When Li6Ti2CrF18 (P-3m1) is calculated with PBE+U, the heat of formation is -3.3 eV atom⁻¹. When hexagonal MnNiGe (P6_3/mmc) (-3% isotropic strain within the (0001) plane) is calculated with r²SCAN, the electronic DOS in a window of about ±0.2 eV centered on the Fermi energy is 0.598 states/eV per atom, the spin polarisation of the electronic states near the Fermi level is -52.62 % and the largest on-site spin moment is 3.548 Bohr magnetons. When GeSe (P6_3mc) is calculated with r²SCAN, the relative energy vs. the R3m polymorph is 150.4 meV atom⁻¹. When TaW2Ti (Pmmm) is calculated with PET-MAD-S 1.6 (machine-learned potential), the incompressibility is 186 GPa. We ran PBEsol on In2HfSiO7 (Cm) and found that its heat of formation is -2.5 eV atom⁻¹. When MgGeN2 (P3m1) is calculated with MACE-MPA-0+D3(BJ) (machine-learned potential), the volume is 12 Å^3/atom. We ran rev-vdW-DF2 on AlB2N3 (Cm) (-2.4% isotropic strain within the (001) plane) and found that its distance from Al to its farthest first-shell neighbor is 1.932 Å. When VNiSi (F-43m) is calculated with PBEsol, the electronic DOS in a window of about ±0.2 eV centered on the Fermi energy is 1.325 states/eV per atom, the average electron speed at the Fermi level is 1.431 10⁵ m/s, the spin polarisation of the electronic states near the Fermi level is 78.63 % and the largest on-site spin moment is 0.728 Bohr magnetons. We ran PBE on MnCoNi4Al4 (P4mm) (+3% isotropic strain within the (001) plane) and found that its strain perpendicular to the (001) plane is -3.687 %. We ran LDA on WLi (Pmma) and found that its volume is 15 Å^3/atom. We ran r²SCAN on Hf3TiN4 (Pm-3m) (+2% isotropic strain within the (111) plane) and found that its lattice constant a is 4.496 Å, its D_calc is 11.70 g/cc, its average nearest-neighbor distance is 2.248 Å, its minimum distance from Hf to its nearest neighbors is 2.248 Å, its distance from Hf to its farthest first-shell neighbor is 2.248 Å and its strain perpendicular to the (111) plane is -1.595 %. We ran PET-OMat-S (machine-learned potential) on Ba2ZrTiO6 (Fm-3m) (+1.5% isotropic strain within the (001) plane) and found that its volume is 14 Å^3/atom. We ran PBE+D3(BJ) on alpha-LiAlO2 (R-3m) and found that its calculated Eg is 6.4 eV. We ran PBEsol on LaYAl2O6 (Imm2) and found that its D_calc is 5.952 g/cc, its average nearest-neighbor distance is 1.983 Å, its lattice constant a is 5.296 Å, its b lattice parameter is 7.480 Å, its unit cell dimension c is 5.321 Å and its mean distance d_avg of the 5 nearest atoms from the Y site is 2.326 Å. When ZnI2 (R-3m) is calculated with rev-vdW-DF2, the calculated minimum direct energy gap is 1.737 eV. Measurements on ZnI2 (I41/acd) find a band gap of 4.75 eV. We ran PBEsol on rocksalt BaSe (Fm-3m) ((001) in-plane biaxial strain of +1.5%, no out-of-plane cell relaxation) and found that its calculated minimum direct energy gap is 2.031 eV. As measured, unstrained BaSe (NaCl type, Fm-3m) has a smallest direct gap of 3.66 eV (single crystal, 2 K, direct gap at X point). We ran PBEsol on ZrTiO4 (Cm) (uniaxially strained by +1.6% along [010], zero transverse strain) and found that its average nearest-neighbor distance is 1.917 Å, its minimum distance from O to its nearest neighbors is 1.742 Å and its distance from O to its farthest first-shell neighbor is 2.295 Å. When Ti4PdPt3Sn4 (P-43m) is calculated with PET-MAD-S 1.6 (machine-learned potential), the heat of formation is -0.8 eV atom⁻¹. We ran PBE on face-centered cubic Co and found that its D_calc is 8.943 g/cc, its average nearest-neighbor distance is 2.492 Å, its lattice constant a is 3.524 Å and its mean distance d_avg of the 12 nearest atoms from the Co site is 2.492 Å. As measured, Co (Fm-3m) has a density of 8.8 g/cm³ (fcc, 298 K) and a = 3.544 Å (β, fcc, 298 K). We ran PBE+U on Tl2Ti2V2O11 (C2/m) and found that its largest on-site spin moment is 0.950 Bohr magnetons. We ran PBEsol+U on Ni6MnO8 (R-3m) (+1% isotropic strain within the (0001) plane) and found that its largest on-site spin moment is 3.146 Bohr magnetons. We ran PBE on MgMn6Ga3As3 (P-6m2) (+0.8% biaxial strain in the (0001) plane) and found that its calculated Eg is 0.0 eV. When In2Ga3As5 (R3m) (+3% biaxial strain in the (0001) plane, other dimensions held) is calculated with PBEsol, the average nearest-neighbor distance is 2.524 Å, the minimum distance from In to its nearest neighbors is 2.628 Å and the distance from In to its farthest first-shell neighbor is 2.662 Å. When Zn3SeTe2 (I-4m2) (Imm2 configuration) is calculated with MACE-MPA-0 (machine-learned potential), the volume is 28 Å^3/atom.